Computed values

crystal; symmetry; functional; result
CeUH2Br4; P-6m2; r²SCAN+rVV10; energy of formation -1.55 eV per atom
rubidium erbium telluride (RbErTe₄); #125; r²SCAN+rVV10; mean electron mass 0.62 electron masses